First-principles data

Crystal; Space group; Case; Functional; Remark; Result
bare C54-TiSi2(001); -; "surface Ti atom (bonded to 8 Si, and to N of the adsorbate; 0.1 Å above the adsorbate-free surface's top heavy atom) beside reacted HfCp(NMe2)3 (split into C6H18HfN3 (on Si and Ti) and C5H5 (on Ti)), coverage 0.64 per nm²"; PBEsol ΔSCF on r2SCAN+rVV10 geometries; "its lab check passed, but had no case like this; the thin slab distorts; the surface is metastable, as it has a lower form; other products may be lower"; core-level Ti 2p3/2 binding-energy shift (relative to the substrate's own line) 0.56 eV
HfZrO4; #7; vacancy-H pair (V(O)–H(i)), O position, neighbour shell 2 Hf + 1 Zr averaging 2.11 Å, spin moment 1 μB at q = +2, 0 μB at q = +1, metastable at q = +2; HISS; "one charge is never the lowest (negative U); the pair isn't bound at some charges"; "mass-weighted displacement ΔQ between the charge states (+2/+1) 3.42 amu^½ Å; largest displacement of an atom between the charge states (+2/+1) 0.17 Å"
amorphous gallium zinc oxide with an atomic Ga:Zn ratio of 1:2; -; "Zn atom (bonded to 4 O; 2.60 Å from the defect) at interstitial H (charge -1; as a hydroxyl; nearest metals Ga at 2.3 Å, Zn at 2.4 Å, Zn at 2.6 Å, Zn at 2.7 Å and Zn at 3.0 Å)"; r2SCAN; "such values missed their lab check; a learned potential made the glass; metals trap two of the electrons, and in HSE06 such forms are almost never as stable as charge +1; includes a lasting rearrangement of the glass"; "quadrupole coupling C_Q of ⁶⁷Zn -26.8 MHz; field-gradient asymmetry η 0.38"
initially bare Si(100), with buckled dimers (p(2×2)), after adsorbing 5.1 HBr per nm²; -; removal of one surface atom as SiBr3(g), 1.18 nm² cell; rev-vdW-DF2//r2SCAN+rVV10; "not checked against measurements; a rebuilt layer, which a real surface needn't reach; an upper bound"; removal energy (at the easiest site found, with any ligands taken from the surface) 3.08 eV
CH2C(O)CHC(O)O on Rh(100); -; -; rev-vdW-DF2; this method missed its lab check; formation energy (against CH4(g), H2O(g) and H2(g)) 3.86 eV
ZnInGaO4; #160; substitutional Gd impurity at the Ga site (Gd(Ga)), ordered structure, neutral defect, directionally averaged; r2SCAN + T-matrix and Boltzmann transport; "this method missed its lab check; the real, disordered material conducts heat much less well"; "threshold defect concentration (lowering the lattice thermal conductivity at 300 K by 10%) 3.3e+19 cm⁻³; threshold defect concentration (lowering the lattice thermal conductivity at 300 K by 50%) 8.9e+20 cm⁻³"
gaseous WCl5(NHtBu); -; name: (tert-butylamido)pentachlorotungsten; ωB97M-V//ωB97X-D3(BJ); -; change in the anion's energy on relaxing from the neutral's geometry -0.27 eV
few-layer WSe2 (N = 4, stacking order AbA BcB CbC BcB); -; registry given bottom first, anions in caps; rev-vdW-DF2; "not checked against measurements; sensitive to the choice of valence shells"; interlayer binding energy (per interface) 22.87 meV/Å²
free-standing (111) slab of polar orthorhombic (Pca21) ZrO2 with 6 cation layers; -; polar c direction, each 92 Å² 1×2 cell carrying 2 OH⁻ on its positive polar surface and as many H⁺ on its negative one, with 1 Si in place of Zr in the outermost cation plane on the positive side; LDA on r2SCAN+rVV10 geometries; "the same calculation in r2SCAN+rVV10 missed its lab check; includes a lasting rearrangement of the host"; segregation energy from the film's middle (negative if favorable) -1.815 eV per Si
reaction 11/7 Mo5Si3(s) + Mo(N(CH3)2)4(g) → 6/7 MoSi2(s) + Si3N4(s) + 8 MoC(s) + 12 H2(g); -; -; RPBE//rev-vdW-DF2; this method missed its lab check, putting depositions too far uphill; "electronic reaction energy -1.61 eV; reaction free energy with each gas at 1 bar (200 °C) -9.53 eV; reaction free energy with each gas at 1 bar (300 °C) -10.62 eV; reaction free energy with each gas at 1 bar (400 °C) -11.75 eV"
amorphous indium gallium oxide with an atomic In:Ga ratio of 1:2; -; "O atom (bonded to 3 In and 1 Ga; 3.10 Å from the defect) at an O vacancy (charge +2; the missing O was bonded to 2 Ga; nearest metals Ga at 2.2 Å, Ga at 2.7 Å, Ga at 2.9 Å, In at 3.4 Å and In at 3.5 Å)"; LAK on r2SCAN geometries; "such values missed their lab check; a learned potential made the glass"; quadrupole coupling C_Q of ¹⁷O -1.79 MHz
hydroxylated α-Al2O3(0001) (15.3 bridging OH/nm²); -; "band of the symmetric Ru-C stretch of C bonded to O and Ru (mixed with the skeletal bend at C bonded to O and Ru; one mode per cell) at the reacting site after the step Ru(chd)(CO)3 → Ru(chd)(CO)2* + CO (chd = 1,3-cyclohexadiene), cell area 1.4 nm²"; r2SCAN+rVV10; "such values missed their lab check in r2SCAN+rVV10; the product may have lower forms"; "harmonic wavenumber 490 cm-1; harmonic wavenumber with D in place of H 481 cm-1"
alpha-quartz SiO2; P3221; B on Si's site next to interstitial Li, charge +1, spin 1/2, about C1 symmetry, nucleus: O with 2 Si at 1.60 to 1.63 Å, 2.51 Å from the atom with the most spin; HSE06; -; "principal ¹⁷O hyperfine value (smallest in size) 8.48 MHz; principal ¹⁷O hyperfine value (middle in size) 8.59 MHz; principal ¹⁷O hyperfine value (largest in size) -30.4 MHz; core-polarization part of the isotropic ¹⁷O hyperfine coupling 10.6 MHz"
interstitial Nb in amorphous Cu50Zr50; -; starting positions at the largest voids, after relaxation, mean over sites; r2SCAN; a learned potential made the glass; "Bader charge of Nb (at rest) -0.55 e; Bader volume of Nb (at rest) 22.4 Å³; magnetic moment of Nb (at rest) 0 μB; distance from Nb to its nearest atom (at rest) 2.55 Å"
precursor complex in the gas-phase ligand metathesis of PtF6 with In(CH3)3 giving Pt(CH3)F5 and In(CH3)2F; -; in the S = 1 spin state; ωB97X-D3(BJ); -; "Pt-F distance (bond that the reaction breaks) 2.06 Å; Pt-F Mayer bond order (bond that the reaction breaks) 0.37; In-C distance (bond that the reaction breaks) 2.57 Å; In-C Mayer bond order (bond that the reaction breaks) 0.42; Pt-C distance (bond that the reaction forms) 4.37 Å; Pt-C Mayer bond order (bond that the reaction forms) 0.00"
amorphous In-Ga-Zn oxide (In:Ga:Zn = 3:2:1); -; O atom (bonded to 2 In, 1 Ga and 1 Zn at 1.82 to 2.33 Å), defect-free, quenched sample 6; LAK on r2SCAN geometries; "such values missed their lab check; a learned potential made the glass; the sign means little, as η is near 1"; quadrupole coupling C_Q of ¹⁷O 2.12 MHz
In-Ga-Zn oxide (amorphous, 2:3:1 metal atomic ratio); -; "In atom (with a share of the trapped electrons; neighbours O at 2.12, 2.13, 2.15 and 2.16 Å; nearest metal In at 2.84 Å; 2.08 Å from the defect) at an O vacancy (charge 0; the missing O was bonded to 3 In; nearest metals In at 1.4 Å, In at 2.1 Å, In at 2.2 Å, Ga at 3.1 Å and Zn at 3.3 Å)"; HSE06 on r2SCAN geometries; "such values missed their lab check, which had only other elements; a learned potential made the glass"; "quadrupole coupling C_Q of ¹¹⁵In -173 MHz; field-gradient asymmetry η 0.75"
complex of one nitrogen vacancy and 2 hydrogen atoms near the interface of Si3N4 on Si(001); -; 3.7 Å from interface 1 on the amorphous Si3N4 side; HISS; "one site in one model; one charge is only metastable; the passivant doesn't stay bonded at the defect; the defect moves or rebonds away from this site; the same calculation in HSE06 missed its lab check"; transition level above valence band of Si (+3/+1) -0.32 eV
gaseous V(NEtMe)4; -; name: tetrakis(ethylmethylamido)vanadium; binary-encounter-Bethe (BEB) theory on Hartree-Fock orbitals with an ωB97M-V threshold; not checked against measurements; "total electron-impact ionization cross section at 8 eV 0.138 Å²; total electron-impact ionization cross section at 10 eV 0.810 Å²; total electron-impact ionization cross section at 12 eV 2.04 Å²"
one P atom on free-standing monolayer h-BN with a four-atom hole (one N and its three neighbours) whose 6 rim atoms are replaced by O; -; where it lands; r2SCAN+rVV10; -; "distance from the sheet's mid-plane 2.39 Å; Bader charge of P 0.02 e; magnetic moment in the PAW sphere of P 1.23 μB; shortest distance from the guest P to the sheet's O 3.48 Å; shortest distance from the guest P to the sheet's B 3.75 Å; largest displacement of an atom of the sheet 0.04 Å"
diamond-cubic Si (Fd-3m) with 3.12% of its atoms replaced by Zn (1.5×10²¹ cm⁻³); -; periodically doped with neutral impurities, r2SCAN cell parameters from before doping, excluding SOC; TASK on r2SCAN geometries; the same calculation in HSE06 missed its lab check; "optical effective mass (undoped host with as many holes in rigid bands) 0.402 m_e; unscreened plasma energy (undoped host with as many holes in rigid bands) 3.26 eV"
α-Ga2O3 (R-3c) with Hf at 6.25% of the Ga positions and a dopant density of 2.6 × 10²¹ /cm³; -; periodically doped with neutral impurities, r2SCAN cell parameters from before doping, excluding SOC; TASK on r2SCAN geometries; not checked against measurements; "mean energy of the Hf d level in the conduction band (above the valence band edge) 7.17 eV; bottom of the Hf d level in the conduction band (above the valence band edge) 6.91 eV; top of the Hf d level in the conduction band (above the valence band edge) 7.63 eV; filling of the Hf d level in the conduction band 0.0 %; share on Hf of the Hf d level in the conduction band 65 %"
bare NiSi (010) substrate (Pnma axes, b < a, c); -; "F atom (bonded to Ta; F-Ta 1.86 Å; one of 2 alike) of intact adsorbed TaF5, surface coverage 0.89 nm⁻²"; r2SCAN ΔSCF on r2SCAN+rVV10 geometries; "not checked against measurements; the thin slab distorts; the surface is metastable, as it has a lower form; partly dissociated, with a bond stretched by over 18%; at best metastable, as a reacted form is lower"; "core-level F 1s binding-energy shift (relative to F bonded to Ta in gaseous TaF5, a mean over 5 such atoms, after adding the adsorbate-free surface's work function) -3.48 eV; initial-state part of the F 1s shift (relative to F bonded to Ta in gaseous TaF5, a mean over 5 such atoms, after adding the adsorbate-free surface's work function) -0.94 eV; final-state (screening) part of the F 1s shift (relative to F bonded to Ta in gaseous TaF5, a mean over 5 such atoms, after adding the adsorbate-free surface's work function) -2.54 eV"
CH2CHCH* → CHCHCH* + H* on the Al-terminated Ni2Al3(10-11) surface; -; -; r2SCAN+rVV10//rev-vdW-DF2; not checked against measurements; reaction energy (each species adsorbed separately) -0.31 eV